{"compound": "NaSrTmCl6", "space_group": "P-31c, trigonal", "method": "r2SCAN+rVV10", "main component Vzz of the EFG tensor at Na [×10²¹ V/m²]": 0.184, "sodium electric field gradient (EFG) asymmetry parameter": 0.00, "magnitude of the Na quadrupole coupling constant [MHz]": 0.463, "position of the highest-frequency peak in the sodium NQR spectrum [MHz]": 0.232, "main component Vzz of the EFG tensor at Sr [×10²¹ V/m²]": 3.12, "strontium electric field gradient (EFG) asymmetry parameter": 0.00}
{"compound": "K2MgPt2O6", "space_group": "C2/m, monoclinic", "method": "r2SCAN", "C44 [GPa]": 31.7, "C55 [GPa]": 30.2, "C66 [GPa]": 73.6, "C15 [GPa]": -12.4, "C25 [GPa]": 15.7, "C35 [GPa]": 1.5}